formula  symmetry  case  method  remark  result
an adlayer of Me-amd on Al/Ru-terminated RuAl(110)  -  1.01 nm² cell, Me-amd: N,N'-dimethylacetamidinate  rev-vdW-DF2  -  eΦ at an adsorbate coverage of 1.0 per nm² 3.80 eV; mean Bader partial charge summed over each adsorbate, at 1.0 adsorbates per square nanometer -0.40 e; eΦ at an adsorbate coverage of 2.0 per nm² 3.22 eV; mean Bader partial charge summed over each adsorbate, at 2.0 adsorbates per square nanometer -0.46 e; eΦ at an adsorbate coverage of 3.0 per nm² 2.77 eV; mean Bader partial charge summed over each adsorbate, at 3.0 adsorbates per square nanometer -0.58 e
F/Au(111) with 20.6 F atoms nm⁻² adsorbed on the originally clean surface  -  0.87 nm² cell  r²SCAN+rVV10  a rebuilt layer, which a real surface needn't reach; this method missed its lab check on level shifts  work function 7.55 eV; ΔΦ relative to the unmodified surface 2.28 eV
adsorbed PF3 on the (100) surface of rhodium  -  1.16 nm² cell  rev-vdW-DF2  -  eΦ at an adsorbate coverage of 6.0 per nm² 5.96 eV; mean Bader partial charge summed over each adsorbate, at 6.0 adsorbates per square nanometer 0.04 e; eΦ at an adsorbate coverage of 6.9 per nm² 5.82 eV; mean Bader partial charge summed over each adsorbate, at 6.9 adsorbates per square nanometer 0.08 e
Si1 Ta2  I4/mcm, no. 140  free-standing [001] nanowire (d = 0.85 nm), 18 atoms per repeat, as Ta12Si6  PBEsol on rescaled r²SCAN geometries  this method missed its lab check on elements' work functions  work function 3.96 eV
Pt2 Si1  I4/mmm, no. 139  free-standing [110] nanowire (d = 0.65 nm), 12 atoms per repeat, as Pt8Si4  r²SCAN  this method missed its lab check on elements' work functions; partly reconstructed from the ideal cut; counted from a Fermi level inside its gap  work function 4.86 eV
S/Mo(211) with 4.1 S atoms nm⁻² adsorbed on the originally clean surface  -  0.97 nm² cell  RPBE//r²SCAN+rVV10  r2SCAN+rVV10 missed its lab check on level shifts; r2SCAN+rVV10's magnetism here may be an artefact  work function 4.08 eV; ΔΦ relative to the unmodified surface 0.15 eV
S/Nb(110) with 19.6 S atoms nm⁻² adsorbed on the originally clean surface  -  0.92 nm² cell  RPBE//r²SCAN+rVV10  a rebuilt layer, which a real surface needn't reach; r2SCAN+rVV10 missed its lab check on level shifts  work function 4.65 eV; ΔΦ relative to the unmodified surface 0.27 eV
OsAl  Pm-3m  free-standing 0.21 nm thick (110) film, 1 atomic layer  RPBE on rescaled r²SCAN geometries  this method missed its lab check on elements' work functions; the relaxation wasn't fully converged  work function 4.75 eV